Simulation summary

DFT (PBE) predicts that rhombohedral RuMo(112̄0) surface (R3̄m) (9.7 Å thick film) has a density of states within about 0.2 eV of the Fermi level of 1.105 states/eV per atom.
DFT (PBE) gives KNaPbN2 (P-4m2) a density of states within about 0.4 eV of the Fermi level of 0.319 states/eV per atom.
RPBE predicts that rhombohedral ScInO₃(0001) surface (R3̄) (18.9 Å thick film) has an ionization energy of 5.96 eV.
DFT (PBEsol) gives triclinic Li₈SeS₃O₁₆ (P1) (remark: doubtful) a hole mass (harmonic mean over directions) of 8.466 m_e.
DFT (PBE) gives hexagonal ScNb(112̄0) surface (P6̄m2) (7.7 Å thick film) a density of states within about 0.2 eV of the Fermi level of 1.578 states/eV per atom.
rVV10 gives a sheet of HfNBr (Pmmn) (1 layer) an ionization energy of 6.18 eV.
DFT (PBEsol) gives orthorhombic Pd₄ZnAl(100) surface (Pmn2₁) (8.1 Å thick film) a mean distance to the nearest neighbour of 2.516 Å, a distance between the film's outermost nuclei of 6.273 Å and a shortest distance between two atoms of 2.468 Å.
r2SCAN meta-GGA predicts that a neutral Al vacancy in Ag2AlGaTe4 (I-4) (32-atom cell, from the pure elements) has a formation energy of 3.08 eV.
PET-OMAD-S (machine-learned potential) gives trigonal Ge₄SiC₃(112̄0) surface (P3m1) (5.0 Å thick film) a surface energy of 1.08 J/m2.
optB86b-vdW predicts that a neutral Sn-on-Ge antisite defect (next to 3 Ge and 1 Sn) in trigonal SnGe₄Si (P3m1) (supercell size: 24 atoms, reference: pure elements) (remark: doubtful: it includes the strain energy of another functional's geometry) has a formation energy of 0.19 eV.
HSE06 hybrid DFT gives alpha-cristobalite silica(100) surface (10.2 Å thick film) an electron affinity of 4.50 eV. Experiment gives SiO2 (amorphous) an electron affinity of 0.9 eV (300 K, approximate).
PW91 predicts that a neutral Ga-on-Au antisite defect in hexagonal AuGaO₂ (P6₃/mmc) (supercell size: 32 atoms, reference: pure elements) (remark: doubtful: it includes the strain energy of another functional's geometry) has a formation energy of -1.26 eV.
DFT (PBE) gives Ir replacing Pt in L12 PtCu₃ (substituted fraction x = 1/8) a substitution energy of 1.16 eV.
DFT (PBEsol) gives trigonal CoAgCuIn (P3m1) a lattice constant a of 4.978 Å, a lattice constant c of 9.113 Å, a density of 8.793 g/cm³, a mean distance to the nearest neighbour of 2.574 Å and a mean distance from In to its 9 nearest neighbours of 2.749 Å.
MACE-MPA-0 (machine-learned potential) gives chalcopyrite copper gallium diselenide(110) surface (17.7 Å thick film) a surface energy of 0.37 J/m2.
DFT-LDA predicts that an ultrathin sheet of rhombohedral CuScAsCl (R3m) (N = 2 layers) (remark: doubtful) has a work function of 3.88 eV.